The (001) surface of scheelite-type WPbO4 (8.9 Å thick film) was studied in PBE0@PBE, where its valence band maximum below the vacuum level equals 8.11 eV. A neutral S vacancy (site 2 of 4) in a sheet of W2MoS4Se2 (27-atom cell) was studied in PBEsol (remark: doubtful), where its valence band maximum below the vacuum level equals 5.77 eV. Within PBE, a 2D sheet of MoSeTe [P-3m1, #164] (1-layer) (remark: doubtful) is found to have a valence band maximum below the vacuum level of 5.47 eV. Within PBEsol, the (100) surface of Si3C2Ge [C2] (9.9 Å film) is found to have a valence band maximum below the vacuum level of 5.25 eV. A 2D sheet of BiSbSeTe2 was studied in LDA (remark: doubtful), where its valence band maximum below the vacuum level equals 5.35 eV. A sheet of GdYBr6 [C2] (1 layer) was studied in PBE+D3(BJ), where its valence band maximum below the vacuum level equals 7.47 eV. A film, in (100) orientation, of BaHCl (ca. 9 Å thick, outermost barium exchanged for lead) was studied in PBEsol, where its valence band maximum below the vacuum level equals 4.97 eV. Within LDA, the (001) surface of GeSiO4 [P-421m] (16.7 Å film) is found to have a valence band maximum below the vacuum level of 6.69 eV. Within PBE, the (100) surface of ferroelectric orthorhombic ZrO2 (10.6 Å thick film) (remark: doubtful: the cells may differ in a second way, such as a distortion that only some of them made, so their differences needn't come from the stated change) is found to have a valence band maximum below the vacuum level of 7.07 eV. Within WC, the (111) surface of cubic Mg2Ge (14.7 Å thick film) is found to have a valence band maximum below the vacuum level of 3.28 eV. The (10-10) surface of 2H-SiC (13.3 Å thick hydrogen-passivated film) was studied in PBE0@PBE, where its valence band maximum below the vacuum level equals 5.90 eV. Within PBEsol, the (110) surface of ZnO [F-43m, #216] (6.4 Å thick film) is found to have a valence band maximum below the vacuum level of 6.03 eV. Experiment gives ZnO (P63mc) an ionisation energy of 7.92 eV. The (11-20) surface of 2H-GaAs (4.1 Å thick film) was studied in r2SCAN, where its valence band maximum below the vacuum level equals 5.76 eV. Experiment gives GaAs (F-43m) an ionisation energy of 5.56 eV. The (11-20) surface of TaNaO3 [R3c, #161] (11.0 Å thick film) was studied in LDA, where its valence band maximum below the vacuum level equals 6.85 eV. The (010) surface of AlGaLi2O4 [C2/m, #12] (7.2 Å thick film) was studied in HSE06@PBE, where its valence band maximum below the vacuum level equals 7.15 eV. The (001) surface of anatase-type SnO2 (20.8 Å thick film) was studied in LAK, where its valence band maximum below the vacuum level equals 6.67 eV. Experimentally, SnO2 (P42/mnm) has an ionisation energy of 8.6 eV. The (11-20) surface of B2NP [R3m, #160] (7.2 Å thick film) was studied in PBEsol, where its valence band maximum below the vacuum level equals 5.02 eV. Within r2SCAN, a film, in (110) orientation, of GaSb (thickness ≈ 9 Å) is found to have a valence band maximum below the vacuum level of 4.75 eV. The (110) surface of zincblende BN (5.1 Å thick film) was studied in PBEsol, where its valence band maximum below the vacuum level equals 6.52 eV. Within HSE06@PBE, the (0001) surface of α-quartz GeO2 [P3221] (11.3 Å film) is found to have a valence band maximum below the vacuum level of 9.59 eV. Within PBEsol, the (11-20) surface of Pb2SSe [R-3m] (4.2 Å film) is found to have a valence band maximum below the vacuum level of 4.83 eV. Within PBEsol, the (001) surface of rutile-type SiO2 (6.7 Å thick film) is found to have a valence band maximum below the vacuum level of 6.84 eV. In the lab, SiO2 (amorphous) shows an ionisation energy of 9.4 eV. Within vdW-DF, the (010) surface of VPb2YO6 [Amm2, #38] (6.2 Å thick film) is found to have a valence band maximum below the vacuum level of 4.99 eV. Within LDA, the (11-20) surface of ZnMnS2 [P3m1, #156] (7.7 Å thick film) (remark: not the ground state) is found to have a valence band maximum below the vacuum level of 5.01 eV. Within PBE, the (11-20) surface of ordered Cd0.25Zn0.75S [P3m1, #156] (5.9 Å thick film) is found to have a valence band maximum below the vacuum level of 6.15 eV. A sheet of alpha-Hg2MoO4 [C2/c] (1 layer) was studied in HSE06@PBE, where its valence band maximum below the vacuum level equals 7.66 eV. A 2D sheet of Hg3AsSe4I [P6_3mc, #186] (1-layer) was studied in PBE+D3(BJ) (remark: doubtful), where its valence band maximum below the vacuum level equals 5.71 eV. A 2D sheet of rhombohedral CrCl3 [R-3, #148] (1-layer) was studied in r2SCAN+rVV10, where its valence band maximum below the vacuum level equals 7.42 eV. The (11-20) surface of CuPt-ordered GaAs0.5Sb0.5 [R3m, #160] (4.2 Å thick film) was studied in r2SCAN, where its valence band maximum below the vacuum level equals 5.22 eV. Within HSE06, the (010) surface of α-V2O5 [Pmmn, #59] (5.8 Å thick film) is found to have a valence band maximum below the vacuum level of 7.67 eV. Within PBE, the (11-20) surface of LuLa3O6 [P3m1, #156] (3.9 Å thick film) is found to have a valence band maximum below the vacuum level of 4.23 eV. Within HSE06, a 2D sheet of CdCl2-type CoCl2 (1-layer) (remark: doubtful: the differences between the cells may be largely numerical noise or rounding) is found to have a valence band maximum below the vacuum level of 7.97 eV.